At the ωB97M-V//ωB97X-D3(BJ) level, the gas-phase dissociation MoCl(OMe)⁺ → MoCl + OCH3⁺ (rearranged) (remark: not checked against measurements) shows a dissociation energy at 0 K of 3.23 eV. At the ωB97M-V//ωB97X-D3(BJ) level, removal of a neutral CO fragment from PtBr<sub>2</sub>(CO)<sub>2</sub>⁺ in vacuum to leave PtBr<sub>2</sub>(CO)⁺ (remark: not checked against measurements) shows a dissociation energy at 0 K of 2.01 eV. According to ωB97M-V//ωB97X-D3(BJ), MoO<sub>2</sub>Cl(NH<sub>2</sub>)⁺ → MoOCl(NH<sub>2</sub>)⁺ + O (gas phase) (remark: not checked against measurements) has a dissociation energy at 0 K of 3.98 eV. At the ωB97M-V//ωB97X-D3(BJ) level, the gas-phase fragmentation of HfCl<sub>2</sub>Br⁺ to Br⁺ and neutral HfCl<sub>2</sub> (remark: not checked against measurements) shows a dissociation energy at 0 K of 8.26 eV. At the ωB97M-V//ωB97X-D3(BJ) level, anion dissociation (GaH<sub>2</sub>I⁻ → GaH<sub>2</sub>⁻ + I, gas phase) (remark: not checked against measurements) shows a dissociation energy at 0 K of 2.96 eV. At the ωB97M-V//ωB97X-D3(BJ) level, the breakup of free GeH<sub>2</sub>(CO)⁺ into the CO⁺ fragment ion and its neutral partner GeH<sub>2</sub> (remark: not checked against measurements) shows a dissociation energy at 0 K of 6.33 eV. At the ωB97M-V//ωB97X-D3(BJ) level, the cleavage of an isolated Al(PH<sub>3</sub>)⁻ ion into Al⁻ and neutral PH<sub>3</sub> (remark: not checked against measurements) shows a dissociation energy at 0 K of 0.24 eV. According to ωB97M-V//ωB97X-D3(BJ), the gas-phase dissociation Ta(OEt)5⁻ → Ta(OEt)4⁻ + OEt (remark: not checked against measurements; a structure keeps a stray imaginary mode; the ion is at best metastable) has a dissociation energy at 0 K of 3.59 eV. At the ωB97M-V//ωB97X-D3(BJ) level, anion dissociation (TaH<sub>2</sub>F⁻ → TaH<sub>2</sub>⁻ + F, gas phase) (remark: not checked against measurements; a ground state's spin is unsure) shows a dissociation energy at 0 K of 6.62 eV. At the ωB97M-V//ωB97X-D3(BJ) level, the gas-phase fragmentation of CH<sub>2</sub>FCN⁺ to F⁺ and neutral CH<sub>2</sub>CN (parent molecule: fluoroacetonitrile) (remark: not checked against measurements) shows a dissociation energy at 0 K of 9.32 eV. At the ωB97M-V//ωB97X-D3(BJ) level, the Pt⁻ + S dissociation channel of gas-phase PtS⁻ (remark: not checked against measurements; includes a large, rough spin-orbit shift) shows a dissociation energy at 0 K of 4.09 eV. According to ωB97M-V//ωB97X-D3(BJ), the fragmentation of gaseous MnCl(CO)2⁺ to Mn(CO)2⁺ and a neutral Cl atom (remark: not checked against measurements) has a dissociation energy at 0 K of 3.75 eV. At the ωB97M-V//ωB97X-D3(BJ) level, the gas-phase dissociation HfHF2⁺ → HfHF + F⁺ (remark: not checked against measurements; spin-contaminated) shows a dissociation energy at 0 K of 16.73 eV. According to ωB97M-V//ωB97X-D3(BJ), the gas-phase dissociation ZnH(vinyl)⁺ → ZnH + C2H3⁺ (remark: not checked against measurements) has a dissociation energy at 0 K of 2.74 eV. According to ωB97M-V//ωB97X-D3(BJ), the gas-phase dissociation TaCl4(OEt)⁻ → TaCl4⁻ + OEt (remark: not checked against measurements; a ground state's spin is unsure; a structure keeps a stray imaginary mode) has a dissociation energy at 0 K of 4.30 eV. At the ωB97M-V//ωB97X-D3(BJ) level, the gas-phase dissociation iPr-amd⁻ → (CH3)2CHNCNCH(CH3)2⁻ + CH3 (parent molecule: the neutral radical of the N,N'-diisopropylacetamidinato ligand) (remark: not checked against measurements) shows a dissociation energy at 0 K of 3.44 eV.